| Compound | Space group | Case | Functional | Remark | Result |
|---|---|---|---|---|---|
| In₅Ga₂P₅As₂ | R3m, No. 160 | under biaxial strain of +1.5% in the (0001) plane | HSE | - | perpendicular strain ε_⊥ along the (0001) normal -0.773 % |
| Rb₂LiIrI₆ | P-3m1, No. 164 | - | GGA-PBEsol | - | direction-averaged optical dielectric constant 4.246; mean long-wavelength refractive index 2.061 |
| MgAg₂SnS₄ | P-42m, No. 111 | - | PET-OMat-S (machine-learned potential) | - | G_VRH 16.23 GPa; polycrystalline Young's modulus (Hill) 44.05 GPa; C11 63.08 GPa; C12 46.04 GPa; C13 44.31 GPa; C33 66.55 GPa |
| GaGeBi | R-3m | - | optPBE-vdW | - | theoretical band gap E_g 0.00 eV |
| CuZnHgBTe₄ | I-4, No. 82 | - | r²SCAN0 | - | theoretical band gap E_g 1.92 eV |
| AgCdAlTe₃ | Cm, No. 8 | - | r²SCAN | - | formation energy from the elements -0.46 eV per atom |
| BaSrPdAl | R3m, No. 160 | - | GGA-PBEsol | - | θ_D^el 101.0 K |
| K2GeBr4 | C2/m | -1% biaxial strain in the (001) plane | B3PW91 | - | theoretical band gap E_g 3.59 eV |
| Ag₃VTe₄ | P-43m, No. 215 | under biaxial strain of -1% in the (110) plane | r²SCAN | - | theoretical smallest direct gap 0.834 eV |
| InGa₆As₅Sb₂ | Imm2, No. 44 | pressurized to 3 GPa | r²SCAN | - | longest Ga–neighbour distance in the first coordination sphere 2.577 angstrom; (V − V_0)/V_0 -4.198 % |
| Ga₇P₃As₃Sb | R3m, No. 160 | uniaxial strain ε = +2.4% along [0001] | r²SCANh | - | theoretical smallest direct gap 0.497 eV; strain energy E_s 5.986 meV/atom; uniaxial stress σ (positive in tension) 3.577 GPa |
| Mg2CdZn2S5 | R3m | - | GGA-PBEsol | without LO-TO splitting | top zone-centre optical mode 400 cm^-1 |
| Cs₂ZnH₄ | I4/mmm, No. 139 | - | r²SCAN | - | lowest zone-centre optic mode frequency (negative when imaginary) -465.8 cm^-1; direction-averaged optical dielectric constant 4.257; mean long-wavelength refractive index 2.063; signed birefringence (n_ε − n_ω) -0.199 |
| HfTa₃C₂As₂ | P3m1, No. 156 | - | GGA-PBEsol | - | room-temperature resistivity 18.0 μΩ-cm |
| Ag₂AlF₅ | Immm, No. 71 | - | GGA-PBEsol | - | formation energy from the elements -2.23 eV per atom |
| LaAgZnAl₂ | Imm2, No. 44 | - | AM05 | - | formation energy from the elements -0.35 eV per atom |